Computed values

Crystal  System  Theory  Remark  +1/0 CTL referenced to the VBM of amorphous InGaZnO<sub>4</sub> [eV]
Fe on Ga's site near the interface of amorphous SiO<sub>2</sub> on amorphous InGaZnO<sub>4</sub> (model 2)  4.1 angstroms inside the InGaZnO<sub>4</sub> (amorphous) from interface 1  TASK  one site in one model; the glass itself may hold the carrier; includes a wider rearrangement of the stack; an unsure charge correction  0.09